Calculated properties

DFT-r2SCAN gives a neutral Cs interstitial in vacancy-ordered double perovskite Cs2MoCl6 [Fm-3m] (36-atom cell) (remark: doubtful) an average DOS within approximately ±0.4 eV of the Fermi level of 0.281 states/eV per atom and a spin polarisation in the vicinity of the Fermi level of 99.98 %.
DFT-PBE predicts that B substituting for C in Fe3C [Pnma] (25% B) has an average DOS within approximately ±0.4 eV of the Fermi level of 0.929 states/eV per atom, a spin polarisation in the vicinity of the Fermi level of -8.39 %, a net spin magnetisation per cell of 20.94 μB and a maximum local spin moment of 2.009 μB.
r²SCAN+D4 predicts that a La atom occupying a Ca lattice site (La_Ca) (next to 2 Ca and 10 Sr) in Sr5Ca3 [I4/mmm, #139] (1-in-12 replacement) has an average DOS within approximately ±0.4 eV of the Fermi level of 1.236 states/eV per atom.
DFT-PBE gives a neutral Co-on-Fe antisite defect (Co_Fe) in FeCoNi [P3m1, #156] (27 atoms per supercell) an average DOS within approximately ±0.4 eV of the Fermi level of 1.191 states/eV per atom, a spin polarisation in the vicinity of the Fermi level of -60.36 %, a net spin magnetisation per cell of 42.65 μB and a maximum local spin moment of 2.555 μB.
DFT-r2SCAN gives a Bi atom occupying a Ti lattice site (Bi_Ti) (site 1 of 2) in HfTi3N4 [Cmmm, #65] (1-in-12 replacement) an average DOS within approximately ±0.4 eV of the Fermi level of 0.420 states/eV per atom.
DFT-PBEsol predicts that a neutral Al-site vacancy (V_Al) in Al2Cu [P-3m1, #164] (27 atoms per supercell) has an average DOS within approximately ±0.4 eV of the Fermi level of 0.322 states/eV per atom.
DFT-PBEsol predicts that Hf2NbN3 [Immm] has an average DOS within approximately ±0.4 eV of the Fermi level of 0.326 states/eV per atom.
DFT-PBE gives a Zn atom occupying an Al lattice site (Zn_Al) in TaRu2Al [P4/mmm, #123] (1-in-8 replacement) an average DOS within approximately ±0.4 eV of the Fermi level of 0.207 states/eV per atom.